DFT results

GeSi3 in Pmc21, In substituting for Ge, 1 in 8 / PBEsol / substitutional energy 1.14 eV
MgCd2Co3O6 in Cm / PBE / average volume per atom 13.4 Å³/atom